First-principles data

1. o-Hf0.5Zr0.5O2(100)/a-SiO2 heterostructure, Zr atom (bonded to 7 O at 2.00 to 2.33 Å; 3.0 Å from the defect's centre; 1.1 Å into the orthorhombic Hf0.5Zr0.5O2 from the interface) at interstitial H (charge +1; 1.4 Å into the amorphous SiO2 from the interface) in a stack: PBEsol ΔSCF on HSE06 geometries (remark: atoms' shifts narrowly missed their lab check; one small model of the interface; the alloy is an ordered stand-in) core-level Zr 3d binding-energy shift (relative to the mean line inside the orthorhombic Hf0.5Zr0.5O2 without the defect) 0.56 eV, initial-state part of the Zr 3d shift (relative to the mean line inside the orthorhombic Hf0.5Zr0.5O2 without the defect) 0.47 eV, final-state contribution to the Zr 3d core-level shift relative to the average line inside defect-free orthorhombic Hf0.5Zr0.5O2 0.09 eV
2. hydroxylated alpha-phase Al2O3 (0001) with 15.3 × 10¹⁴ bridging OH groups per cm², F atom (in F5W; bonded to W) of the adsorbed product of the step O-H* + WF6 → O-WF5* + HF, adsorbed at a surface density of 0.73 × 10¹⁴ per cm²: r2SCAN ΔSCF on r2SCAN+rVV10 geometries (remark: not checked against measurements; the product may have lower forms; less sure, as electrons probably drifted into a level that the hole pulls down) F 1s binding energy minus that of F bonded to W in gaseous WF6 -4.46 eV, screening contribution to the F 1s binding energy shift with respect to F bound to W in gaseous WF6 -0.99 eV
3. the gas-phase dissociative ionization e⁻ + AsH2(tBu) → AsH(tBu)⁺ (rearranged) + H + 2 e⁻: PBE0-D3(BJ)//ωB97X-D3(BJ) (remark: not checked against measurements) thermochemical threshold at 0 K 10.63 eV
4. 4-layer stack of H-MoTe2 in AbA BaB AcA CaC stacking, stacking listed bottom to top, anions in uppercase: optB86b-vdW (remark: not checked against measurements) calculated bandgap energy 0.82 eV
5. Ni at the coincidence interface of Cu(111) with N-terminated TiN(111), one solute atom per 0.66 nm², matched at 4:3 surface cells, rotated by 30°, TiN strained by -2.4% and -2.4%: r2SCAN meta-GGA (remark: this method missed its lab check; an idealized interface, with no sites tried inside the TiN) solute-induced change in the work of separation per solute atom in the Rice-Wang model, solute on the Cu side after fracture (negative = embrittling) 0.10 eV, W_sep(segregated) − W_sep(clean), solute on the Cu free surface 0.02 J/m2
6. AsH3/fluorinated β-Ga2O3(010) (F_t 2.9 nm⁻², F_br 8.7 nm⁻²), molecular adsorption, coverage 0.73 nm⁻²: r2SCAN+rVV10 (remark: the surface is metastable, as it has a lower form; a bond of the surface opens) net Bader charge of the adsorbate 0.38 e, vacuum-level change caused by the adsorbate -0.85 eV
7. low-density a-InGaZnO4 (ρ = 4.75 g/cm³), O atom (bonded to 1 In, 1 Ga and 1 Zn at 1.85 to 2.19 Å), pristine, quenched model 4: LAK on r2SCAN geometries (remark: such values missed their lab check; a learned potential made the glass) electric quadrupole coupling constant C_Q of the O-17 nucleus 5.04 MHz
8. amorphous In-Ga-Zn oxide (In:Ga:Zn = 2:1:2), Ga atom (bonded to 4 O; to 5 O without the defect; 2.37 Å from the defect) at an O vacancy holding two H (charge +2; as one H on metal and a hydroxyl; the missing O was bonded to 2 In, 1 Ga and 1 Zn; nearest metals Zn at 1.9 Å, In at 2.2 Å, Ga at 2.4 Å, In at 2.6 Å and Zn at 3.2 Å): r2SCAN meta-GGA (remark: not checked against measurements; a learned potential made the glass; without the cell's charged background, about 0.2 eV higher per unit of positive charge; with the core hole its sign may differ) initial-state gallium 1s core-electron binding energy minus its mean value in the film without defects 0.02 eV, initial-state gallium 1s core-electron binding energy minus that of the same atom without the defect 0.17 eV
9. the aqueous cleavage of the Ge-O bond of GeCl2(OH)-OGeH3 (a cluster model of GeO2) by F⁻, 3 further explicit waters, etchant at 1 mol/L, associative path: B3LYP-D4/C-PCM (remark: this method missed its lab check) G(top) − G(bottom) at 25 °C for the two points that set the ωB97M-V barrier 40.4 kJ mol⁻¹
10. zinc-blende GaAs [F-43m], Se-for-As substitution (Se_As), q = +1, no scattering by free electrons or holes: PBEsol (partly with r2SCAN force constants) + T-matrix and Boltzmann transport (remark: the same calculation in r2SCAN missed its lab check on dopants that give free carriers; the defect's scattering is probably a little low) defect density required to reduce the lattice thermal conductivity by 10% at 300 K 1.1e+20 cm⁻³
11. hydroxylated m-ZrO2(-111) with 4.5 bridging OH/nm², reaction Ru(tmm)(CO)3 → Ru(tmm)(CO)2* + CO (Ru(tmm)(CO)3 = tricarbonyl(trimethylenemethane)ruthenium) at a full inhibitor layer of 3-hexyne (bound by hexyne + H* → C6H11*; 3.0 per nm²), 10 Pa gas pressure, 1.33 nm² cell: transition-state theory on rev-vdW-DF2//r2SCAN+rVV10 (remark: not checked against measurements; from a constrained structure, not a true saddle; with estimated vibrations) Arrhenius E_a of the reaction from the adsorbed state at 250 °C 4.37 eV, log10 k_fwd (k_fwd in s⁻¹, adsorbed reactant) at 250 °C -29.2, decadic logarithm of the reaction probability per incident molecule at 250 °C -44.3
12. vacancy-compensated Zn-doped Pca2₁ ZrO2, Zn on 9.38% of cation sites and vacancies on 4.69% of O sites, zero external stress, single Zr29Zn3O61 SQS cell, concerted ferroelectric switching by O migration across the cation layers via Pbcm: HSE06 on r2SCAN+rVV10 geometries calculated bandgap energy (at the transition state) 4.68 eV
13. surface decomposition of SiH2Cl* to SiH2* + Cl* on the Si termination of CoSi2(111): harmonic transition-state theory on r2SCAN+rVV10//rev-vdW-DF2 (remark: the same calculation in rev-vdW-DF2 missed its lab check on barriers) log10 of the forward rate constant in s⁻¹ at 200 °C 10.4, log10 of the forward rate constant in s⁻¹ at 300 °C 10.8, log10 of the forward rate constant in s⁻¹ at 400 °C 11.0, log10 of the site-normalized backward rate constant in s⁻¹ at unit coverages, 300 °C 9.2
14. an isolated pair of neutral Mg and I atoms, lowest electronic state found, head-on collision, by centre-of-mass energy: scalar-relativistic CCSD(T) (remark: not checked against measurements) r_min at 1000 eV 0.536 Å, r_min at 3000 eV 0.3591 Å
15. amorphous GaZnO_x (Ga/Zn = 1/1), Zn atom (bonded to 4 O; 3.74 Å from the defect) at an O vacancy holding one H (charge -1; as H on metal; the missing O was bonded to 2 Ga and 2 Zn; nearest metals Ga at 1.3 Å, Zn at 1.8 Å, Zn at 2.1 Å, Zn at 3.2 Å and Zn at 3.4 Å): HSE06 on r2SCAN geometries (remark: such values missed their lab check; a learned potential made the glass; metals trap two of the electrons, and in HSE06 such forms are almost never as stable as charge +1) ⁶⁷Zn C_Q 16.4 MHz
16. clean Cu(111), reaction RuO4 → RuO3* + O* at a full inhibitor layer of benzenethiol (bound by PhSH → C6H5S* + ½ H2; 5.4 per nm²), less one molecule per cell,, 10 Pa gas pressure, 1.48 nm² cell: transition-state theory on r2SCAN+rVV10 (remark: not checked against measurements; from a constrained structure, not a true saddle; the adsorbed precursor is ionized, so this holds only at about one per cell; the inhibitors move aside, over an unknown barrier; the top may be a constrained point on the way into the layer; with estimated vibrations) log10 of the forward prefactor in s⁻¹ at 250 °C, with the adsorbed state as the initial state 12.1, log10 k_fwd (k_fwd in s⁻¹, adsorbed reactant) at 250 °C 4.0
17. gas-phase dissociative electron attachment e⁻ + Nb(vinyl)Cl4 → Nb(vinyl)Cl3⁻ + Cl: ωB97M-V//ωB97X-D3(BJ) (remark: not checked against measurements) thermochemical threshold at 0 K 0.68 eV
18. amorphous In-Ga-Zn oxide (In:Ga:Zn = 3:1:1), O atom (bonded to 1 In and 3 Zn; 2.49 Å from the defect) at interstitial H (charge -1; as H on metal; nearest metals Zn at 1.7 Å, In at 1.9 Å, Zn at 2.3 Å, In at 2.7 Å and In at 3.3 Å): HSE06 on r2SCAN geometries (remark: such values missed their lab check; a learned potential made the glass; usually not the lowest form at this charge; includes a lasting rearrangement of the glass) electric quadrupole coupling constant C_Q of the O-17 nucleus -1.72 MHz
19. neutral Ge–Si bond hydrolysis in Ge(SiH3)(OH)2–SiH3 (SiGe cluster model) in water, associative mechanism, in pure water, 3 extra water molecules treated explicitly: ωB97M-V/SMD//B3LYP-D4 (remark: this method missed its lab check; ωB97M-V's barriers for Ge and SiGe are far above those from measured etch rates) Gibbs free energy of activation ΔG‡ at 25 °C for the greatest climb from the reactants or any previously reached minimum 159.4 kJ mol⁻¹, lg(k/s⁻¹) per bond from Eyring theory in pure H2O at 25 °C -15.1
20. InGaZnO4 (space group R3m) with 4% Al substitution on the In sublattice (4.9×10²⁰ cm⁻³), Ga/Zn layer-ordered crystal, periodic neutral dopants, pristine r2SCAN cell, no SOC: TASK on r2SCAN geometries (remark: not checked against measurements) no. of free carriers per dopant (host conduction or valence band) 0.00
21. zinc-blende InP, In monovacancy (V_In), charge -1, spin 1, about C2v symmetry, nucleus: P with 4 In at 2.56 to 2.57 Å, 4.09 Å from the atom with the most spin, mean of 4 alike: HSE06 hybrid DFT (remark: a lower, rearranged state exists; the ground state is unsure; the isotropic part lacks core polarization) isotropic ³¹P hyperfine coupling constant 16.1 MHz, ³¹P anisotropic hyperfine coupling constant b (A∥ = a + 2b) 7.78 MHz
22. vacancy-compensated Sr-doped Pca2₁ Hf0.75Zr0.25O2, Sr on 3.12% of cation sites and vacancies on 1.56% of O sites, stress-free, Hf23Zr8SrO63 SQS supercell, one configuration: r2SCAN+rVV10 crystal density 9.170 g cm⁻³, effective infrared-active mode frequency 305 1/cm
23. F⁺ elimination from IrF2Cl2⁺ in vacuum to yield IrFCl2: ωB97M-V//ωB97X-D3(BJ) (remark: not checked against measurements; a ground state's spin is unsure) dissociation energy at 0 K 9.97 eV
24. gas-phase reaction HfI4 + Si(NH2)(OSiH3)3 → Hf(NHSi(OSiH3)3)I3 + HI, second reactant: a molecular model of an amino group on oxide; surface modeled: silicon oxynitride: r2SCAN-D4//ωB97X-D3(BJ) (remark: not checked against measurements; another of the model's groups binds in the highest saddle, which may lie too low) enthalpic barrier at 298 K from infinitely separated reactants along the singlet reaction path 27.2 kJ mol⁻¹